DFT results

compound; space group; observed; functional; bulk modulus [GPa]
ordered Sn0.75Si0.25O2; R-3; -; PBEsol; 234
Ga2Al2SbAs3; R3m; -; PET-MAD-S 1.6 (machine-learned potential); 63
bcc Ta; -; bulk modulus = 200 GPa (298 K, isothermal); LAK; 193
In3GaSe2S2; P3m1; -; PBE+D3(BJ); 29
Te3MoO12; R-3; -; PET-OMAD-S (machine-learned potential); 103
Cu; -; bulk modulus = 137 GPa (fcc, 298 K); PBEsol; 162
K3TaSb2O9; P-3m1; -; MACE-MPA-0+D3(BJ) (machine-learned potential); 158
CoPdNi2; R3m; -; MACE-MPA-0 (machine-learned potential); 199